DFT results

amorphous SiO2, reaction Si-O + HBr → Si-Br + H-O of one molecule with one Si-O bond, at one 1.61 Å bond picked as typical, with the attacked Si bonded to 4 O, and the leaving O to 2 Si at an angle of 158° to the bond
functional: r²SCAN+rVV10
remark: this method missed its lab check on reaction energies; a learned potential made the glass
reaction energy (from the free gas and the empty glass, negative if favourable): 1.26 eV

amorphous Al2O3 surface bearing 7.2 OH groups per nm², reaction O-H* + MoCl5 → O-MoCl4* + HCl at a full inhibitor layer of butanoic acid (bound by nPrCOOH + OH* → C4H7O2* + H2O; 4.5 per nm²), less one molecule per cell,, 1.11 nm² supercell
functional: HSE06-D3(BJ)//r²SCAN+rVV10
remark: not checked against measurements; a surface atom is drawn up, over an unknown barrier; one patch of a glass that a learned potential made; the reference layer relaxed to a lower form; the separated products may be too high; the slab has a lower form
reaction energy (from the separated reactants to the separated products): -0.45 eV